formula  symmetry  system  functional  remark  result
fragmentation of surface-bound MoO(HCl)NCl into surface-bound MoONCl and HCl on the (001) face of beta-Mo2N terminated by molybdenum and nitrogen  -  -  optB88-vdW//rev-vdW-DF2  the same calculation in rev-vdW-DF2 missed its lab check; a bond is so stretched that an adsorbate may be little more than its pieces  energy barrier for the surface reaction from the adsorbed initial state 0.31 eV
amorphous SiO2 with 4.1×10¹⁴ OH/cm²  -  reaction [C2H3O2]* + HfI4 → I* + [C2H3O2]HfI3 at a full inhibitor layer of acetic acid (bound by AcOH + OH* → C2H3O2* + H2O; 3.4 per nm²), 1.45 nm² supercell  ωB97M-V//r²SCAN+rVV10  not checked against measurements; one patch of a glass that a learned potential made; the slab has a lower form  transition-state energy referenced to the reactants at infinite separation 0.32 eV; surface reaction barrier starting from the adsorbed state 2.03 eV; reaction energy to the adsorbed products, relative to the separated reactants -0.74 eV; reaction energy from the separated reactants to the separated products 0.21 eV
InGaZnO4 (amorphous)  -  O atom (bonded to 1 In, 1 Ga and 1 Zn; 3.32 Å from the defect) at an O vacancy (charge 0; the missing O was bonded to 1 In and 3 Zn; nearest metals Zn at 1.7 Å, Zn at 1.9 Å, In at 2.0 Å, Zn at 2.5 Å and Ga at 3.5 Å)  r2SCAN  such values missed their lab check; a learned potential made the glass; it may ionize in a larger cell  nuclear quadrupole coupling constant C_Q of ¹⁷O 4.48 MHz; asymmetry parameter of the nuclear quadrupole interaction 0.85
the asymmetric 51.7° grain boundary (6 -8 5)/(2 0 -1) (Σ25) in CsCl-type NiAl  -  -  r2SCAN  not checked against measurements; may depend on the cell's size  grain-boundary energy γ_GB 1.22 J/m^2
Ta at the symmetric [1-100] tilt grain boundary with (11-23) boundary plane in hcp Ru  -  solute coverage of one atom per 0.83 nm²  PBEsol  only its sign in r2SCAN was checked against measurements  Rice-Wang change in work of separation per solute atom, solute at its most stable site on either fracture surface (negative if embrittling) 0.31 eV
Zr7As4  C2/m  r²SCAN geometry, b < c < a setting  HSE06 + Boltzmann transport with a constant relaxation time  the same calculation in r2SCAN missed its lab check on Hall coefficients for a constant mean free path; a component's sign depends on the scattering that is assumed; so anisotropic that a polycrystal's value can lie far from the mean  ordinary Hall coefficient R_0 in the weak-field limit at 295 K, averaged over directions (negative for electron-like carriers) 6.78 ×10⁻¹⁰ m³/C
bixbyite In2O3  Ia-3  fluorine interstitial defect, lowest-energy structure taken separately for each charge  HSE06  the same atoms are lower as another defect; the supercell may bias an open shell's anisotropy; not checked against measurements  lower bound over defect orientations of the formation energy change per unit tensile biaxial strain in the (001) plane, charge +1, Fermi level at VBM -184 meV/%; (dE_f/dε_∥)_max over orientations, (001) biaxial strain, tension positive, q = +1, E_F = E_VBM -31 meV/%; lowest slope of formation energy vs. tensile strain among defect orientations, uniaxial stress along [110], charge +1, Fermi level at the valence band maximum -79 meV/%; upper limit over orientations of the formation energy vs. tensile strain slope, uniaxial stress along [110], charge +1, Fermi energy at the valence band edge 7 meV/%
reaction Ru(dmbd)(CO)3* → Ru(CH3C(CH)C(CH2)CH3)(CO)3* + H* on Ru/Si-terminated CsCl-type RuSi(110) precovered with 1.2 dmbd per nm²  -  1.7 nm² cell, dmbd: 2,3-dimethylbutadiene  RPBE//rev-vdW-DF2  -  E_TS − E(gas-phase reactant) 2.09 eV; change in transition-state energy from the clean surface, with both energies relative to the gas 0.21 eV
bare tungsten(110)  -  reaction Hf(NMe2)4 → Hf(NMe2)3* + NMe2* (Hf(NMe2)4 = tetrakis(dimethylamido)hafnium) at a full inhibitor layer of N,N-dimethylaniline (bound by PhNMe2 → C8H10N* + ½ H2; 2.0 per nm²), 1.48 nm² supercell, gas pressure 10 Pa  transition-state theory on optB88-vdW//r²SCAN+rVV10  not checked against measurements; from a constrained structure, not a true saddle; with estimated vibrations  log10 k_fwd (k_fwd in s⁻¹, adsorbed reactant) at 250 °C -20.7
NaSn5  P-421m  r2SCAN structure  LAK + Boltzmann transport with a constant mean free path  the same calculation in r2SCAN missed its lab check; so anisotropic that a polycrystal's value can lie far from the mean; numerically unsure, as it hardly conducts in one direction  295 K ordinary Hall coeff. (low field, B along a, − for electrons, + for holes) -32.2 ×10⁻¹⁰ m³/C; low-field ordinary Hall coefficient R_H at 295 K for B ∥ c -0.310 ×10⁻¹⁰ m³/C; ordinary Hall coefficient R_0 in the weak-field limit at 295 K, averaged over directions (negative for electron-like carriers) -21.6 ×10⁻¹⁰ m³/C
SrPd5  P6/mmm  cell and coordinates from the r²SCAN meta-GGA  PBEsol + Boltzmann transport with a constant mean free path  the same calculation in r2SCAN missed its lab check; the mean Hall coefficient's sign depends on the scattering that is assumed  295 K ordinary Hall coeff. (low field, B along a, − for electrons, + for holes) 0.297 ×10⁻¹⁰ m³/C; low-field ordinary Hall coefficient R_H at 295 K for B ∥ c 1.90 ×10⁻¹⁰ m³/C; ordinary Hall coefficient R_0 in the weak-field limit at 295 K, averaged over directions (negative for electron-like carriers) 0.830 ×10⁻¹⁰ m³/C
one oxygen atom introduced into the amorphous Ta50N32O18 structure  -  one simulation box, energy maximum along the lowest-barrier percolating route, surrounded by Ta at 1.94, 2.01 and 2.10 Å  r2SCAN  a learned potential made the glass  Bader charge Q_B of oxygen -1.29 e; estimated oxygen partial volume v_O 12.0 Å3; maximum host-atom displacement (Ta atom) 0.74 Å